DFT results

According to r2SCAN on HSE06 geometries, a defect pair of a N-for-O substitution and an Al-for-Si substitution in low quartz (SiO2) (charge +1, spin 1/2, about C1 symmetry, nucleus: O with 1 N at 1.34 Å and 1 Si at 1.73 Å, 1.34 Å from the atom with the most spin) (remark: in a test radical the isotropic part was over 25% off the all-electron value) has an a_iso(¹⁷O) of -46.4 MHz and an electron–nuclear dipolar coupling constant T for ¹⁷O (A∥ = A_iso + 2T) of -47.9 MHz.